formula & space group & case & method & remark & C 1s core-level shift relative to the same site in the perfect crystal [eV] & C 1s core-level shift with respect to the site-averaged pristine bulk value [eV] \\
\hline
4H-SiC & P6$_{3}$mc, hexagonal & defect pair of a carbon self-interstitial and a carbon self-interstitial, 4H polytype, charge 0, on the C site with 4 Si at 1.88 to 1.90 Å, atom: C with 1 C at 1.45 Å and 3 Si at 1.82 to 1.86 Å, bonded to the defect's own C & HSE06 ΔSCF on r2SCAN geometries & such values missed their lab check & -0.46 & -0.49 \\